formula; case; method; remark; isotropic hyperfine coupling to arsenic-75 [MHz]; ⁷⁵As anisotropic hyperfine constant b (A∥ = a + 2b) [MHz]
gallium(III) arsenide; complex of Ga on the As site and N incorporated on the As sublattice, charge +1, spin 1/2, about C1 symmetry, nucleus: As with 4 Ga at 2.45 to 2.47 Å, 3.83 Å from the atom with the most spin; DFT-HSE06; "the isotropic part lacks core polarization; in a test radical the isotropic part was over 25% off the all-electron value"; 29.1; 17.6